DFT results

According to r²SCAN, the (100) surface of AgCu6 (Immm) (3.9 Å film) has a mean distance to the closest neighbouring atom of 2.475 Å, a slab thickness d between the centres of the outermost atoms of 2.880 Å and a minimum atomic pair distance r_min of 2.426 Å.